Simulation summary

* trigonal Te [No. 152], ε_[1-100] = -1.2%, uniaxial: PBEsol a 4.262 Å, cell length c 5.971 Å, theoretical density 6.719 g cm⁻³, average nearest-neighbor distance 2.905 Å, distance from tellurium to the closest atom in its first coordination shell 2.905 Å, first-shell Te bond distance (max.) 2.908 Å; vs experiment: unstrained Te (hexagonal, P3121): a = 4.457, c = 5.927 Å; unstrained Te (hexagonal-rhombohedral, metallic, P3121): density = 6.24 g/cm³
* trigonal Hf2ZrBC2 [No. 156], ε_[0001] = +2%, uniaxial: SCAN density of states within about 0.2 eV of the Fermi energy 0.219 states/eV per atom
* rhombohedral ordered W0.5Mo0.5S2 [No. 160]: PBE+D3(BJ) average volume per atom 17.3 A^3/atom
* rhombohedral InSbSe3 [No. 160], biaxially strained by +1.5% in the (0001) plane, cell otherwise fixed: r2SCAN+D3(BJ) average nearest-neighbor distance 2.773 Å, distance from indium to the closest atom in its first coordination shell 2.681 Å, first-shell In bond distance (max.) 2.937 Å
* La3TiAl2O9 [P4/mmm]: vdW-DF density of states within about 0.4 eV of the Fermi energy 0.206 states/eV per atom, spin polarization near EF 34.16 %, maximum atom-resolved spin moment 0.484 Bohr magnetons
* tetragonal TaCo2Al [No. 123]: MACE-MPA-0 (machine-learned potential) C44 76.76 GPa, VRH Poisson's ratio 0.350, speed of sound (longitudinal, polycrystalline) 5.356 km s⁻¹, aggregate shear-wave velocity VS 2.572 km s⁻¹, Debye characteristic temperature from elastic data 366.3 K
* HfZr4O10 [R-3m], at 9 GPa: SevenNet-l3i5 (machine-learned potential) average volume per atom 10.9 A^3/atom
* rhombohedral CaHgF2I2 [No. 166]: r2SCAN calculated bandgap 2.67 eV
* cubic BaZrO3, initially R3m: SCAN (remark: doubtful: it includes the strain energy of another functional's geometry) energy difference ΔE with respect to the Pm-3m phase 0.05 meV per atom
* orthorhombic In2GaPAs2 [No. 71], 4 GPa: PBEsol first-shell In bond distance (max.) 2.816 Å, (V − V0)/V0 -4.505 %
* orthorhombic InSc2Al3N6 [No. 38]: r2SCAN calculated bandgap 2.03 eV
* trigonal RbNaCO3 [No. 156], ε_[0001] = -1.5%, uniaxial: PBEsol a 5.568 Å, cell length c 6.993 Å, theoretical density 2.980 g cm⁻³, average nearest-neighbor distance 1.751 Å, distance from sodium to the closest atom in its first coordination shell 2.406 Å, first-shell Na bond distance (max.) 3.420 Å
* tetragonal Eu4In2C [No. 141]: PBE+U maximum atom-resolved spin moment 6.760 Bohr magnetons
* orthorhombic RbAuSe [No. 63], biaxially strained by +4.5% in the (001) plane, cell otherwise fixed: HSE06@PBE calculated minimum direct band gap 2.817 eV
* Ba4CaO5 [I4/mmm]: rigid-ion Morse (force field) minimum optical phonon frequency ω_min at the Γ point (imaginary modes negative) -103.6 cm-1
* trigonal CdSiNSb [No. 156], ε_[1-100] = +1.5%, uniaxial: MACE-MPA-0 (machine-learned potential) average volume per atom 21.8 A^3/atom
* orthorhombic HfNb3Ge4 [No. 59]: PBEsol E_f -0.36 eV atom⁻¹
* orthorhombic Ba2Nb2O7 [No. 36]: SevenNet-l3i5 (machine-learned potential) (remark: without LO-TO splitting) highest optical phonon frequency at Γ 834 cm-1
* cubic NbNiSi [No. 216]: PET-OMat-S (machine-learned potential) average volume per atom 15.2 A^3/atom
* trigonal Cu2Pt3 [No. 164]: EAM (force field) (remark: without LO-TO splitting) highest optical phonon frequency at Γ 238 cm-1
* trigonal SnTiSe4 [No. 164]: r2SCAN+D3(BJ) average volume per atom 24.2 A^3/atom
* rhombohedral GaAlO3 [No. 148], (10-10) plane strained biaxially by +2.4%: MACE-MPA-0 (machine-learned potential) average volume per atom 9.6 A^3/atom
* hexagonal ScAgO3 [No. 185], 8 GPa: PBE calculated bandgap 0.00 eV
* Ba2ZrTiO6 [P4/mmm], +2% uniaxial strain along [110]: PBEsol calculated minimum direct band gap 2.323 eV